First-principles data

compound  theory  remark  result
the reaction Mo((CH3)3CN)2(N(CH3)2)2* → Mo(CH3C(CH2)(CH3)N)((CH3)3CN)(N(CH3)2)2* + H* on Mo(110)  harmonic transition-state theory on r2SCAN+rVV10//rev-vdW-DF2  the same calculation in rev-vdW-DF2 missed its lab check on barriers  base-10 logarithm of the forward reaction rate constant in s⁻¹ at 200 °C 5.7; base-10 logarithm of the forward reaction rate constant in s⁻¹ at 300 °C 6.9; base-10 logarithm of the forward reaction rate constant in s⁻¹ at 400 °C 7.8; log10 kb (s⁻¹ per site, unit coverages) at 300 °C 1.3; log10 of the probability of reaction per surface impingement from the gas at 300 °C 0.0
dissociation step *CCHCHC(C)CCHO → *CCHCHC(C)C + *HCO on the (0001) facet of Ru  harmonic transition-state theory on rev-vdW-DF2  this method missed its lab check on barriers  base-10 logarithm of the forward reaction rate constant in s⁻¹ at 200 °C 4.9; base-10 logarithm of the forward reaction rate constant in s⁻¹ at 300 °C 6.3; base-10 logarithm of the forward reaction rate constant in s⁻¹ at 400 °C 7.3; log10 kb (s⁻¹ per site, unit coverages) at 300 °C 7.2